Simulation summary

HSE06-D3(BJ)//r²SCAN+rVV10 with a ωB97M-V cluster correction gives the etch step (*O)3SiF + HF(g) + iPrOH(g) → (*O)2SiF2 + *OH + CH3(CH(CH3)(OH))(g) (HF breaking the Si-O back bond, with iPrOH as the proton's relay) on α-cristobalite SiO2(101) with 4.9 single silanols per nm² (1.63 nm² cell) (remark: r2SCAN+rVV10 missed its lab check on barriers; a higher saddle may lie on the way; a lower path may exist) an activation barrier (from the adsorbed state) of 1.47 eV, a transition-state energy (relative to the separated reactants) of 0.10 eV and a reverse barrier (from the adsorbed products) of 0.69 eV.